Calculated properties

CaCuP2, thin (100)-oriented layer, approximately 10 Å thick, indexed in the ordered unit cell, with Y on the outermost Ca sites / HSE06 / DOS spin polarization near EF 19.51 % / largest single-site spin moment (m_max) 0.031 μB
tetragonal TbScGe (No. 139) / PBEsol / DOS spin polarization near EF -65.68 % / largest single-site spin moment (m_max) 6.006 μB
RuPd7 (Fm-3m), Mn substituting for Ru, 1 in 4 / HISS / DOS spin polarization near EF -72.66 % / largest single-site spin moment (m_max) 4.719 μB
CoCu2Al (C2/m), (010) surface, 4.0 Å film / HSE06 / DOS spin polarization near EF -2.61 % / largest single-site spin moment (m_max) 1.869 μB
monoclinic Sc3Ru2Co (No. 12), Fe_Ru center, on 1 of 8 sublattice sites / HSE12s / DOS spin polarization near EF -24.76 % / largest single-site spin moment (m_max) 3.491 μB
rhombohedral Sr3CoZnO6 (No. 167), Al_Zn center, on 1 of 4 sublattice sites / PBEsol (remark: doubtful) / DOS spin polarization near EF -70.06 % / total magnetization of the cell 3 μB
Hf3Te2 (I4/mmm), Fe substituting for Hf (13-fold site), 1 in 15 / r2SCAN+rVV10 / DOS spin polarization near EF 3.48 %
orthorhombic MnFe2Ni3 (No. 38), (010) facet, 5.2 Å thin film / BEEF-vdW (remark: doubtful) / DOS spin polarization near EF -55.19 %
tetragonal WPt6Ni (No. 123) / MS0 (remark: doubtful) / DOS spin polarization near EF -25.25 % / largest single-site spin moment (m_max) 1.278 μB
CdOsF6 (R-3), neutral F vacancy, 32-atom cell / r2SCAN+rVV10 / DOS spin polarization near EF -99.77 % / total magnetization of the cell 9 μB
orthorhombic Sr4TiCoO8 (No. 65) / PBEsol / DOS spin polarization near EF -68.30 % / largest single-site spin moment (m_max) 0.701 μB
orthorhombic Co5NiAl6 (No. 71) / PBEsol / DOS spin polarization near EF 7.76 % / largest single-site spin moment (m_max) 0.181 μB
FeCo6Ni2 (Immm), (110) surface, 9.3 Å film / LDA (remark: doubtful) / DOS spin polarization near EF -72.51 %
tetragonal ZrCoPt2 (No. 139), (100) facet, 3.9 Å thin film / r2SCAN+rVV10 (remark: doubtful) / DOS spin polarization near EF -35.89 %
trigonal Co2PdNi (No. 156), Cu_Pd center (next to 3 Co and 9 Pd), 12.5% Cu-doped / r²SCAN / DOS spin polarization near EF -65.07 % / total magnetization of the cell 36.39 μB / largest single-site spin moment (m_max) 2.045 μB
tetragonal Mg2CeSi2 (No. 123), Sr_Ce center, 16.7% Sr-doped / PBEsol (remark: doubtful) / DOS spin polarization near EF 44.18 % / total magnetization of the cell 3.425 μB
rhombohedral PtNi2Cu3 (No. 166), (0001) facet, 6.3 Å thin film / r²SCAN (remark: doubtful) / DOS spin polarization near EF -48.92 %
monoclinic HfTi3VN5 (No. 8), Va_Ti^{0} center (site 2 of 3), supercell of 30 atoms / r²SCAN / DOS spin polarization near EF -2.20 % / largest single-site spin moment (m_max) 1.523 μB
trigonal CoAg3Cu2 (No. 156), (11-20) facet, 4.1 Å thin film / r²SCAN / DOS spin polarization near EF -25.79 % / largest single-site spin moment (m_max) 2.144 μB
rhombohedral FeNi2GeO6 (No. 146), Al_Ge center, on 1 of 4 sublattice sites / r2SCAN+rVV10 / DOS spin polarization near EF 96.05 % / total magnetization of the cell 31 μB / largest single-site spin moment (m_max) 3.980 μB
tetragonal Fe2PtPdNi2 (No. 123), (110) facet, 11.1 Å thin film / HSE06 (remark: doubtful) / DOS spin polarization near EF -12.04 %
Fe2CoSnN (P4/mmm), neutral N-on-Sn antisite, 30-atom cell / PBEsol / DOS spin polarization near EF -17.88 % / total magnetization of the cell 18.83 μB / largest single-site spin moment (m_max) 1.447 μB
YVGe (P4/nmm), (100) surface, 3.9 Å film / r²SCAN / DOS spin polarization near EF 46.42 %
rhombohedral V3Mn2Al2 (No. 166), Va_V^{0} center (4-fold site), supercell of 28 atoms / r²SCAN (remark: doubtful: the cells may be in different spin or electronic states, so their differences needn't come from the stated change) / DOS spin polarization near EF -0.47 % / total magnetization of the cell 11.15 μB
rock-salt ScS (No. 225), Cr_Sc center, on 1 of 16 sublattice sites / r²SCAN / DOS spin polarization near EF 1.55 %
monoclinic CoCu5Al4 (No. 12), (010) facet, 5.9 Å thin film / PBEsol (remark: doubtful) / DOS spin polarization near EF -10.12 %
NiAl2O4 spinel, Sn_Al center, on 1 of 16 sublattice sites / r²SCAN / DOS spin polarization near EF -100 % / total magnetization of the cell 15 μB
tetragonal PtNi2 (No. 141), (001) facet, 5.5 Å thin film / r²SCAN (remark: doubtful) / DOS spin polarization near EF -73.20 %
orthorhombic W2MoVO8 (No. 65), (010) facet, 3.4 Å thin film / WC (remark: doubtful) / DOS spin polarization near EF 42.36 %
tetragonal Ba2Ag2NiO2Se2 (No. 139), As_Se center, on 1 of 8 sublattice sites / HSE06 (remark: doubtful) / DOS spin polarization near EF 8.35 %
tetragonal MnFeS2 (No. 115), 2D form, N = 4 layers / rVV10 (remark: doubtful) / DOS spin polarization near EF 51.16 % / largest single-site spin moment (m_max) 2.892 μB
trigonal MoVSn2S8 (No. 156), Te_S center (site 2 of 8), on 1 of 32 sublattice sites / LDA (remark: doubtful: the average over energy may be far from the value at the Fermi level itself, and can even change the other way) / DOS spin polarization near EF -9.31 %